DFT results

Calculations on CsTl2GaF6 in R-3m with r2SCAN meta-GGA yield a 4s orbital population per Ga atom (occupied states) of 0.4, an occupied Ga 4s band center relative to the valence band maximum of -5.41 eV, a 4p orbital population per Ga atom (occupied states) of 0.6, an occupied Ga 4p band center relative to the valence band maximum of -3.69 eV, a 2p orbital population per F atom (occupied states) of 5.6 and an occupied F 2p band center relative to the valence band maximum of -2.22 eV.
With r2SCAN meta-GGA, we obtain for CsAg5F8 in C2/m, monoclinic a 5p orbital population per Cs atom (occupied states) of 6.0, a band center ε_5p − EF of occupied Cs states of -7.06 eV, a 4d orbital population per Ag atom (occupied states) of 9.7, a band center ε_4d − EF of occupied Ag states of -1.98 eV, a 2p orbital population per F atom (occupied states) of 5.7 and a band center ε_2p − EF of occupied F states of -3.87 eV.
With r2SCAN+rVV10, we obtain for PaZrBr5 in P21/m a 6d orbital population per Pa atom (occupied states) of 2.3, a band center ε_6d − EF of occupied Pa states of -3.88 eV, a 5f orbital population per Pa atom (occupied states) of 1.9, a band center ε_5f − EF of occupied Pa states of -1.20 eV, a 4d orbital population per Zr atom (occupied states) of 2.8 and a band center ε_4d − EF of occupied Zr states of -3.42 eV.
Calculations on Y8Ni2S in C2/m with r2SCAN meta-GGA yield a 4d orbital population per Y atom (occupied states) of 2.1, a band center ε_4d − EF of occupied Y states of -1.33 eV, a 3d orbital population per Ni atom (occupied states) of 8.9, a band center ε_3d − EF of occupied Ni states of -1.98 eV, a 3p orbital population per S atom (occupied states) of 4.6 and a band center ε_3p − EF of occupied S states of -5.04 eV.
With r2SCAN meta-GGA, we obtain for MgRh3B in Imm2 a 4d orbital population per Rh atom (occupied states) of 8.3, a band center ε_4d − EF of occupied Rh states of -2.84 eV, a 2p orbital population per B atom (occupied states) of 2.4 and a band center ε_2p − EF of occupied B states of -4.55 eV.
Calculations on MgPd5S in P4/mmm, tetragonal with r2SCAN meta-GGA yield a 4d orbital population per Pd atom (occupied states) of 9.3, a band center ε_4d − EF of occupied Pd states of -2.91 eV, a 3p orbital population per S atom (occupied states) of 4.3 and a band center ε_3p − EF of occupied S states of -6.17 eV.
With r2SCAN+rVV10, we obtain for BiThNSe2 in P4/nmm, tetragonal a 6s orbital population per Bi atom (occupied states) of 1.9, an occupied Bi 6s band center relative to the valence band maximum of -10.83 eV, a 6p orbital population per Bi atom (occupied states) of 2.0, an occupied Bi 6p band center relative to the valence band maximum of -3.62 eV, a 6d orbital population per Th atom (occupied states) of 1.9 and an occupied Th 6d band center relative to the valence band maximum of -2.75 eV.
Calculations on NaFe2Mo2O8(OH)·H2O in Cm, monoclinic with r2SCAN+U yield a 1s orbital population per H atom (occupied states) of 0.3 and an occupied H 1s band center relative to the valence band maximum of -8.40 eV.